DFT results

With r²SCAN molecular dynamics, we obtain for one impact of a neutral 25 eV Ar atom on initially bare W(110), after adding 14.2 F per nm² (incident along the normal, aimed at a point 0.1 Å from the middle of the widest gap between the top atoms, on a line that passes 1.92 Å from F 1.6 Å above the top and 1.74 Å from F 1.2 Å above the top, slab at 0 K) (remark: not checked against measurements; one trajectory, not a mean) a number of the slab's bonds left broken (between the atoms that remain, after relaxing) of 1 and a number of new bonds in the slab (between the atoms that remain, after relaxing) of 1. With PBEsol, we obtain for the antipolar Pbca phase of ZrO<sub>2</sub> with Ge and Sn substituted on 6.25% and 6.25% of the cation sites, respectively (fully relaxed Zr<sub>28</sub>Ge<sub>2</sub>Sn<sub>2</sub>O<sub>64</sub> supercell, one special quasi-random structure) (remark: not checked against measurements) an energy relative to the polar Pca21 phase of 19.4 meV per formula unit. Calculations on the band of the bend of OH bonded to Si (mixed with the Si-O stretch of OH bonded to Si; motion of the slab's own bonds; the 3rd highest in wavenumber of 3 such; one mode per cell) at the reacting site after the step O-H* + SiPh(OMe)3 → O-SiPh(OMe)2* + MeOH on α-cristobalite SiO2(101) with 4.9 single silanols per nm² (1.6 nm² cell) with PBEsol (remark: not checked against measurements; another conformer than in r2SCAN+rVV10; the product may have lower forms) yield an infrared intensity (per cell, field normal to the surface) of 0.8 km/mol. With DD-r²SCAN, we obtain for As on Si's site next to interstitial N in diamond cubic Si [Fd-3m] (net spin 1 μB at charge +1 and 0 μB at charge 0) (remark: one charge is never the lowest (negative U); such values missed their lab check) an effective phonon energy (charge +1, along the +1/0 configuration coordinate) of 19 meV, a relaxation energy (charge 0, from the geometry of charge +1) of 0.44 eV, a Huang Rhys factor (charge 0, from the geometry of charge +1) of 14, an effective phonon energy (charge 0, along the +1/0 configuration coordinate) of 31 meV and an emission width at 0 K (electron capture at charge +1) of 0.23 eV. With LAK on r²SCAN geometries, we obtain for an O atom (bonded to 2 In and 2 Ga at 1.96 to 2.26 Å) in amorphous In-Ga-O with In:Ga = 1:2 (quenched structure 3, no defects) (remark: such values missed their lab check; a learned potential made the glass) a quadrupole coupling C_Q of ¹⁷O of 3.72 MHz. Calculations on an O atom (bonded to 2 In and 1 Zn at 1.94 to 2.15 Å) in amorphous mixed oxide of indium, gallium and zinc in the atomic proportions 5:1:6 (quenched structure 7, no defects) with LAK on r²SCAN geometries (remark: such values missed their lab check; a learned potential made the glass) yield a quadrupole coupling C_Q of ¹⁷O of 4.23 MHz. Calculations on Be on Ga's site next to Sc on Ga's site in wurtzite GaN [P63mc] (net spin 1 μB at charge 0 and 0 μB at charge -1) with DD-r²SCAN yield a mass-weighted displacement ΔQ between the charge states (0/-1) of 2.89 amu^½ Å and a largest displacement of an atom between the charge states (0/-1) of 0.44 Å. With PBEsol, we obtain for the bcc Mo Σ3(111)[1-10] symmetric tilt grain boundary with interstitial O (GB doped with 1 O per 0.17 nm², tension along z (GB normal) at 0 K, ε<sub>xx</sub> = ε<sub>yy</sub> = 0, 30-site bicrystal, min. width 4.5 Å, inter-GB distance 14 Å, ε<sub>zz</sub> referred to the undoped bicrystal length, σ<sub>zz</sub> > 0 for tension) (remark: not fully relaxed) a normal stress (at 18% strain) of 16.3 GPa and a normal stress (at 21% strain) of 16.9 GPa. With r2SCAN, we obtain for an O atom (bonded to 4 In; 3.38 Å from the defect) at an O vacancy (charge 0; the missing O was bonded to 3 In and 1 Zn; nearest metals In at 2.1 Å, In at 2.1 Å, Zn at 2.6 Å, In at 2.9 Å and Zn at 3.7 Å) in amorphous mixed oxide of indium, gallium and zinc in the atomic proportions 10:1:1 (remark: not checked against measurements; a learned potential made the glass; with the core hole its sign may differ) an initial-state O 1s binding-energy shift (relative to its element's mean in the defect-free film) of 0.16 eV and an initial-state O 1s binding-energy shift (relative to the same atom without the defect) of -0.10 eV. Calculations on the Ca–Fe complex (Ca<sub>Ga</sub>–Fe<sub>Ga</sub>) in monoclinic gallia (charge -1, spin 5/2, on the Ga site with 6 O at a mean 2.00 Å and the Ga site with 6 O at a mean 2.00 Å, about C1 symmetry, nucleus: O with 2 Ga at 1.83 to 1.85 Å and 1 Fe at 1.99 Å, 1.99 Å from the atom with the most spin) with PBEsol on HSE06 geometries yield an isotropic ¹⁷O hyperfine coupling a of -17.2 MHz, an axial ¹⁷O hyperfine coupling b (A∥ = a + 2b) of -1.54 MHz, a quadrupole coupling eQVzz/h of ¹⁷O of 5.75 MHz and a net spin on the atom (in its Voronoi cell) of 0.125 electrons. Calculations on interstitial Ar in TiAl [P4/mmm] (most stable site, Ar next to 1 Al and 4 Ti, host Al displaced off the lattice sites, Ar taken from Ar gas) with RPBE on rescaled r²SCAN geometries (remark: not checked against measurements; run without spin, though r2SCAN would give the crystal moments) yield a solution energy (without zero-point energy) of 8.59 eV and a solution energy (with zero-point energy from r2SCAN) of 8.64 eV. Calculations on the reaction Ir(EtCp)(chd)* → Ir(cyclo[C(CHCH3)CHCHCHCH])(chd)* + H* on Ir(111) precovered with 5.6 NH per nm² (1.61 nm² cell, chd: 1,3-cyclohexadiene) with r²SCAN+rVV10//rev-vdW-DF2 (remark: the same calculation in rev-vdW-DF2 missed its lab check on clean surfaces' barriers; the layer rearranges into a lower form than its reference; the barrier may be too high, as the path starts above the reactants' lowest state; counts from the reactant's rearranged layer; the top may be too high, as its layer is in a higher form than the reactant's; the search may have missed a lower arrangement of the layer) yield an activation barrier from the adsorbed reactant of 1.31 eV.